First-principles data

When dipotassium peroxide (P63/mmc) is calculated with r²SCAN+rVV10, the net magnetic moment is 0.00 μB/atom.